Calculated properties

Task: estimate the rev-vdW-DF2 result for the reaction TiCpCl3* → Ti(cyclo[CCHCHCHCH])Cl3* + H* on Al-terminated Al3Ti(110) precovered with 5.0 C2H5 per nm² (cell cross-section 1.4 nm^2) (remark: this method missed its lab check on clean surfaces' barriers; the layer rearranges into a higher form than its reference, and a lower one may exist).
Answer: activation energy (Ea) relative to the adsorbed reactant state 2.39 eV and energy of the activated complex relative to the reactant in the gas phase 1.92 eV

Task: estimate the DD-PBE0 on HSE06 geometries result for a Co interstitial (Co_i) in zinc-blende gallium(III) arsenide [#216] (charge +1, spin 1, about Td symmetry, nucleus: Co with 4 Ga at 2.57 Å and 6 As at 2.83 Å, part of the defect and with the most spin) (remark: not checked against measurements).
Answer: quadrupolar coupling constant CQ of ⁵⁹Co 0.00 MHz

Task: estimate the r2SCAN result for a Zn atom (bonded to 4 O; to 5 O without the defect; 3.73 Å from the defect) at interstitial H (charge +1; as a hydroxyl; nearest metals Ga at 2.5 Å, Ga at 2.5 Å, Ga at 2.8 Å, Zn at 3.1 Å and Zn at 3.3 Å) in gallium zinc oxide (amorphous, 5 Ga per 1 Zn) (remark: such values missed their lab check; a learned potential made the glass).
Answer: C_Q (e²qQ/h) of ⁶⁷Zn 22.0 MHz and asymmetry parameter η of the electric field gradient tensor 0.68

Task: estimate the r²SCAN ΔSCF on r²SCAN+rVV10 geometries result for a C atom (in CH3In; bonded to 3 H and In) of reacted InMe3 (split into CH3In (on Pd) and 2 × CH3 (on Pd)) on pristine Pd(111) (coverage = 0.95/nm2) (remark: not checked against measurements; other products may be lower).
Answer: initial-state part of the C 1s shift (relative to C bonded to 3 H and In in gaseous InMe3, after adding the adsorbate-free surface's work function) 1.63 eV

Q: What does r²SCAN+rVV10 give for WS2 (2H, freestanding monolayer, 2% biaxial compression) with Ti in place of one W atom (remark: such values missed their lab check)?
A: The (-/0) defect level above the top of the valence band is 0.71 eV, the (-/0) defect level below the bottom of the conduction band is 1.40 eV, the ε(0/-1) − E_vac is -5.16 eV, the (2-/-) defect level above the top of the valence band is 1.69 eV, the (2-/-) defect level below the bottom of the conduction band is 0.42 eV and the ε(-1/-2) − E_vac is -4.18 eV.

Q: What does HSE06 give for an interstitial O atom close to the interface between Al2O3 and 4H-SiC(0001) (0.4 Å into the amorphous Al2O3 from interface 2, the C face, (000-1), of 4H-SiC against Al2O3, bonded to 1 C + 2 Si at charge +2, bonded to 1 Al + 1 C at charge -2) (remark: one site in one model; one charge is only metastable; this method missed its lab check; includes rebonding)?
A: The vertical transition level for charge +1 to 0 above the VBM of 4H-SiC is 1.39 eV, the reorganization energy in the final charge state, q = +1 → 0 is 1.82 eV and the 1D configuration coordinate offset ΔQ, charge states +1/0 is 13.5 amu^½ Å.

Q: What does PBEsol give for HfO2 (polar orthorhombic, No. 29) doped with Al and V on 6.25% and 6.25% of the cation sites respectively (σ = 0, Hf28Al2V2O64 SQS (one configuration), homogeneous P reversal through Pbcm, O anions traversing the metal planes) (remark: the same calculation in r2SCAN+rVV10 missed its lab check; real films switch at far lower fields)?
A: The intrinsic Ec from the steepest slope of the path (forward) is 12.5 MV/cm and the intrinsic switching field from the maximum slope of the energy path, backward is 13.8 MV/cm.

Q: What does ωB97X-D3(BJ) give for gaseous Mo(OOH)Cp(CO)2?
A: The molecular dipole moment is 2.85 D.

Task: estimate the binary-encounter-Bethe (BEB) theory on G0W0 levels//ωB97X-D3(BJ) result for gaseous Sc(OMe)3 (name: trimethoxoscandium) (remark: not checked against measurements).
Answer: total electron impact ionisation cross-section at 10 eV 0.0259 Å², total electron impact ionisation cross-section at 12 eV 0.974 Å², total electron impact ionisation cross-section at 15 eV 2.61 Å², total electron impact ionisation cross-section at 20 eV 6.68 Å², total electron impact ionisation cross-section at 30 eV 12.4 Å² and total electron impact ionisation cross-section at 50 eV 17.4 Å²

Q: What does r2SCAN give for an O atom (bonded to 4 Ga; 2.34 Å from the defect) at an O vacancy (charge 0; the missing O was bonded to 3 Ga; nearest metals Ga at 1.4 Å, Ga at 1.7 Å, Ga at 2.5 Å, Ga at 3.3 Å and Ga at 3.4 Å) in glassy Ga2O3 (remark: such values missed their lab check; a learned potential made the glass)?
A: The electric quadrupole coupling constant C_Q of the O-17 nucleus is 2.59 MHz and the asymmetry parameter η of the electric field gradient tensor is 0.89.

Q: What does PBEsol give for perovskite (SrZrO3)_8 containing 1 Zr-site In and 1 O-site F (most stable configuration found, fully relaxed, P1 symmetry, pseudocubic a ≤ b ≤ c, clamped single-domain values at 0 K) (remark: the same calculation in r2SCAN+rVV10 missed its lab check; the cell is polar, so this may be a frozen ferroelectric's response)?
A: The mean static relative permittivity is 31.7, the static dielectric constant along a is 29.4, the static relative permittivity along the b axis is 29.8 and the εc(0) is 35.9.

Task: estimate the r²SCAN ΔSCF result for an O atom (neighbours Zn at 1.94 Å (which has 4 O), Zn at 1.99 Å (4 O), In at 2.11 Å (5 O), In at 2.30 Å (5 O); 2.43 Å from the defect) at an O vacancy holding one H (charge +1; as H on metal; the missing O was bonded to 2 In and 2 Zn; nearest metals Zn at 2.0 Å, In at 2.2 Å, Zn at 2.3 Å, In at 2.4 Å and In at 2.8 Å) in indium zinc oxide (amorphous, 1 In per 5 Zn) (remark: not checked against measurements; a learned potential made the glass; without the cell's charged background, about 0.2 eV higher per unit of positive charge).
Answer: O 1s core-level binding energy shift relative to the O average in the defect-free film 0.32 eV

Task: estimate the HISS result for hydrogen interstitial defect in a-In-Sn-O, In/Sn = 1/1 (remark: a learned potential made the glass; not checked against measurements; in r2SCAN it would probably ionise first at some sites; a larger cell would probably lower r2SCAN's barrier at some sites).
Answer: site-to-site variation (standard deviation) of the lowest single-step migration energy, H moving among metals at charge -1 0.37 eV

Q: What does HSE06 give for the H–Y complex (H_i–Y_Hf) in monoclinic hafnia [#14] (minimum-energy configuration at every charge state) (remark: not checked against measurements)?
A: The Ω_rel at q = 0 is 7.0 Å^3, the dE_f/dε for biaxial strain in the (001) plane, tension positive, q = 0 is -166 meV/% and the strain derivative of the defect formation energy under uniaxial tension along [100], charge state 0 is -51 meV/%.

Q: What does RPBE ΔSCF on r²SCAN+rVV10 geometries give for an O atom (bonded to 3 Ti of the surface; one of 4 alike) of reacted RuO4 (split into Ru (on Ti) and 4 × O (on Ti)) on bare TiN(111), ending in Ti (coverage 1.08 per nm²) (remark: its lab check passed, but had no case like this; other products may be lower)?
A: The O 1s core-level binding energy relative to EF (calibrated against one experimental peak) is 530.10 eV.

Task: estimate the HSE06 ΔSCF on r²SCAN+rVV10 geometries result for an F atom (in C5HF6O2; bonded to C; one of 5 alike) of reacted hexafluoroacetylacetone (enol) (split into C5HF6O2 (on Y) and H (on O)) on (111)-oriented bixbyite Y2O3 with a bare surface (coverage = 0.52/nm2) (remark: its lab check passed, but had no case like this; other products may be lower).
Answer: F 1s core ionization energy (relative to the vacuum level of the surface with no adsorbate, calibrated using one experimental peak) 694.23 eV